the reaction CC(O)CO* → CC(C)O* + O* on Mo(111) was studied in r2SCAN+rVV10//rev-vdW-DF2 (remark: the same calculation in rev-vdW-DF2 missed its lab check), where its forward barrier Ea,fwd, referenced to the adsorbed reactant equals 0.91 eV. Within r2SCAN+rVV10//rev-vdW-DF2, the reaction SiH3OC(CF3)(CHC(CF3)(O))* → SiH2OC(CF3)(CHC(CF3)(O))* + H* on Cu(111) (remark: the same calculation in rev-vdW-DF2 missed its lab check; it probably has a faster way to split; the top lies below the separated reactants or products) is found to have a forward barrier Ea,fwd, referenced to the adsorbed reactant of -0.03 eV and an ETS − E(gas-phase reactant) of -1.52 eV. the surface dissociation step SiCl₄* + * → SiCl₃* + Cl* on Ni/Si-terminated NiSi(111) was studied in RPBE//rev-vdW-DF2 (remark: the reactant is unbound in this method, so this means little), where its forward barrier Ea,fwd, referenced to the adsorbed reactant equals 0.81 eV. Within RPBE//rev-vdW-DF2, the surface reaction SiHCH₃_ads → CH₃_ads + SiH_ads on C54 TiSi₂(111), Si termination is found to have a forward barrier Ea,fwd, referenced to the adsorbed reactant of 1.50 eV. Within RPBE//rev-vdW-DF2, the H-transfer step from adsorbed CH₂CCHCH to the Rh(111) surface, CH₂CCHCH* → CHCHCCH* + H* is found to have a forward barrier Ea,fwd, referenced to the adsorbed reactant of 0.59 eV. the reaction Ru(cymene)* → Ru(cyclo[C(C(CH3)2)CHCHC(CH3)CHCH])* + H* on Ru(10-11) (cymene: p-cymene) was studied in r2SCAN+rVV10//rev-vdW-DF2 (remark: the same calculation in rev-vdW-DF2 missed its lab check), where its forward barrier Ea,fwd, referenced to the adsorbed reactant equals 0.75 eV. Within r2SCAN+rVV10//rev-vdW-DF2, the dissociation step *Al(CH₃)Cl → *AlCl + *CH₃ on the Al-terminated (001) facet of theta-phase CuAl₂ (remark: the same calculation in rev-vdW-DF2 missed its lab check) is found to have a forward barrier Ea,fwd, referenced to the adsorbed reactant of 0.70 eV. Within RPBE//rev-vdW-DF2, the splitting of SiH₃N(CH₃)₂* into N(CH₃)₂* and SiH₃* on the CoSi₂(111) surface with silicon as the outermost layer (remark: the surface itself rearranges; only an estimate, as no saddle converged) is found to have a forward barrier Ea,fwd, referenced to the adsorbed reactant of 0.62 eV and an ETS − E(gas-phase reactant) of 0.69 eV. the splitting of surface-bound HF into adsorbed fluorine and hydrogen atoms on Si-terminated TaSi₂(10-12) was studied in rev-vdW-DF2 (remark: this method missed its lab check), where its forward barrier Ea,fwd, referenced to the adsorbed reactant equals 0.17 eV and its ETS − E(gas-phase reactant) equals -0.05 eV. Within rev-vdW-DF2, the reaction SiHCl* → SiCl* + H* on Mo/Si-terminated tetragonal MoSi2(110) (remark: this method missed its lab check; the path may rise further; the barrier may be far too high, as the path may not begin at the reactant's lowest pose; only an estimate, as no saddle converged) is found to have a forward barrier Ea,fwd, referenced to the adsorbed reactant of 0.51 eV. the surface dissociation step CH₂CH* + * → C₂H₂* + H* on Al/Sc-terminated Al₃Sc(111) was studied in rev-vdW-DF2 (remark: this method missed its lab check), where its forward barrier Ea,fwd, referenced to the adsorbed reactant equals 0.45 eV. Within rev-vdW-DF2, the elementary step Ta(HCl)(NH)Cl(ad) → Ta(NH)Cl(ad) + HCl(ad) on ε-TaN(10-11) terminated by N atoms (remark: this method missed its lab check; only an estimate, as no saddle converged; a reactant or product has no intact minimum) is found to have a forward barrier Ea,fwd, referenced to the adsorbed reactant of 0.36 eV.